First-principles data

| Compound | System | Theory | Remark | Result |
|---|---|---|---|---|
| HfCl₄ on the bare TaC(100) surface | undissociated, 0.78 molecules/nm² | rev-vdW-DF2 | the same calculation in r2SCAN+rVV10 missed its lab check | adsorption energy (negative if bound) -3.64 eV |
| InGaZnO₄ in the amorphous phase | O atom (bonded to 1 In, 1 Ga and 2 Zn at 1.88 to 2.14 Å), melt-quench model no. 6, without defects | LAK on r2SCAN geometries | such values missed their lab check; a learned potential made the glass | quadrupole coupling C_Q of ¹⁷O 2.15 MHz |
| amorphous Al₂O₃ surface bearing 7.2 OH groups per nm² | reaction [C6H5S]* + MoCl5 → Cl* + [C6H5S]MoCl4 at a full inhibitor layer of benzenethiol (bound by PhSH + OH* → C6H5S* + H2O; 2.7 per nm²), in-plane cell area 1.11 nm² | HSE06-D3(BJ)//r2SCAN+rVV10 | not checked against measurements; one patch of a glass that a learned potential made; the slab has a lower form | reaction energy (from the separated reactants to the separated products) -0.60 eV |
| Li atom dissolved interstitially in amorphous Ti₃₇Al₂₇C₃₆ | seeded in the largest open-volume sites and relaxed, site-averaged | PBEsol on r2SCAN geometries | not checked against measurements; a learned potential made the glass | solution energy (against bulk Li) 0.03 eV |